Calculated properties

The reaction N-H* + [Cu(iPr-amd)]2 → N-Cu2(iPr-amd)* + HiPr-amd (first ligand exchange; iPr-amd = N,N'-diisopropylacetamidinato) on β-Si3N4(0001) with NH2 at 6.0 × 10¹⁴ cm⁻² and NH at 6.0 × 10¹⁴ cm⁻² (1.50 nm² cell) was studied in RPBE//r2SCAN+rVV10 (remark: r2SCAN+rVV10 missed its lab check on barriers), where its effective barrier with desorption included (largest climb from any state to a later one along the reaction path) equals 2.28 eV.
H in-diffusion at γ-TiAl(110) with Al termination (indices of the four-atom cell, the most weakly bound atom of an adsorbed layer of 10.2 H atoms/nm² (7 per cell), with the others left on the surface, from its most stable site on the surface to that up to 2.15 Å deep) was studied in r2SCAN+rVV10 on rescaled rev-vdW-DF2 geometries (remark: not checked against measurements; the slab may have a lower magnetic state), where its overall electronic energy barrier (w/o ZPVE) equals 1.03 eV.
Within HSE06-D3(BJ)//r2SCAN+rVV10, the etch step (*O)3Si(OH) + HF(g) + NH3(g) → (*O)2SiF(OH) + *OH + NH3(g) (HF breaking the Si-O back bond, with NH3 as the proton's relay) on hydroxylated α-quartz SiO2(10-10) with 7.6 vicinal silanols nm⁻² (1.31 nm² cell) (remark: r2SCAN+rVV10 missed its lab check on barriers; a better way to the gas may need less; a higher saddle may lie on the way; a proton is already shared or passed in the adsorbed state) is found to have an effective barrier (largest energy rise from an earlier to a later state along the pathway, including desorption) of 2.21 eV.
Within r2SCAN+rVV10 on rescaled rev-vdW-DF2 geometries, inward diffusion of F at the Nb(110) surface (1.6 F atoms/nm², from its most stable site up to 2.15 Å deep to that 2.15 to 4.3 Å deep) (remark: not checked against measurements; a lower minimum on the outer side makes the barrier from there higher) is found to have an overall electronic energy barrier (w/o ZPVE) of 0.01 eV.
inward migration of atomic chlorine at the (110) surface of rhodium (1.6 Cl atoms/nm², from its most stable site on the surface to that 2.15 to 4.3 Å deep) was studied in rev-vdW-DF2 (remark: not checked against measurements; a lower route may have been missed), where its overall electronic energy barrier (w/o ZPVE) equals 7.88 eV, its ZPE(TS) − ZPE(IS) equals 0.02 eV and its prefactor of the rate constant at 300 °C equals 6.6e+11 s⁻¹.
Within HSE06-D3(BJ)//r2SCAN+rVV10, the reaction O-H* + (O)2HfCl2* → (O)3HfCl* + HCl (later ligand exchange; following O-H* + HfCl4 → O-HfCl3* + HCl and then O-H* + O-HfCl3* → (O)2HfCl2* + HCl; the grafted Hf is bonded to two O and one OH of the surface) on hydroxylated (0001) surface of α-Al2O3 with a bridging OH density of 15.3 nm⁻² (1.37 nm² cell) (remark: r2SCAN+rVV10 missed its lab check on barriers; a lower path may exist; may be largely strain; the path ends above the lowest product, and the step's own rise may be far lower; the saddle may be that of another motion) is found to have an overall reaction barrier, maximum energy rise from any state to a subsequent state, including product desorption of 2.40 eV.
Within ωB97M-V//r2SCAN+rVV10, the ligand transfer F* + SiCl3(CH3) → Cl* + SiFCl2(CH3), which hands Cl to a top Al atom (originally bonded to 5 F) on α-AlF3(01-12) at its fivefold site (1.92 nm² cell) (remark: r2SCAN+rVV10 missed its lab check on barriers; a more strongly bound state lies off this path; the ligand ends on another atom) is found to have an overall activation energy with desorption included, taken as the largest climb from any state to a later one of 0.65 eV.
outward diffusion of N at the Co/Si-terminated CoSi(100) surface (1.3 N atoms/nm², from its most stable site 2.15 to 4.3 Å deep to that up to 2.15 Å deep) was studied in BEEF-vdW on rescaled rev-vdW-DF2 geometries (remark: not checked against measurements; a lower route may have been missed), where its overall electronic energy barrier (w/o ZPVE) equals 1.01 eV.
Within BEEF-vdW on rescaled rev-vdW-DF2 geometries, outward diffusion of P at the stepped Ir(211) surface (1.4 P atoms/nm², from its most stable site up to 2.15 Å deep to that on the surface) (remark: not checked against measurements; a host atom moved far off its site; metastable, as a structure with a displaced host atom lies lower; the saddle leads to a state with a displaced host atom) is found to have an overall electronic energy barrier (w/o ZPVE) of 0.10 eV.
Within rev-vdW-DF2//r2SCAN+rVV10, the ligand transfer F* + SOCl2 → Cl* + SOFCl, which hands Cl to a top Zn atom (originally bonded to 5 F) on (110) ZnF2 surface (1.65 nm² cell) (remark: r2SCAN+rVV10 missed its lab check on barriers; a lower path may exist; a more strongly bound state lies off this path) is found to have an overall activation energy with desorption included, taken as the largest climb from any state to a later one of 0.82 eV.
The ligand transfer F* + SiF3Cl → Cl* + SiF4, which hands Cl to a top Zn atom (originally bonded to 4 F and 1 O) on fluorinated wurtzite ZnO (10-10) surface with an F coverage of 11.9 nm⁻² (1.34 nm² cell) was studied in r2SCAN+rVV10 (remark: this method missed its lab check on barriers; a higher saddle may lie on the way; other bonds change too; the product has a lower form; the saddle covers only a later part of the step; the saddle may be that of another motion; the surface is metastable, as it has a lower form), where its overall activation energy with desorption included, taken as the largest climb from any state to a later one equals 1.08 eV.
The ligand transfer F* + HBr → Br* + HF, which hands Br to a top In atom (originally bonded to 6 F) on (01-12) InF3 surface (1.17 nm² cell) was studied in RPBE//r2SCAN+rVV10 (remark: r2SCAN+rVV10 missed its lab check on barriers; a more strongly bound state lies off this path), where its overall activation energy with desorption included, taken as the largest climb from any state to a later one equals 0.30 eV.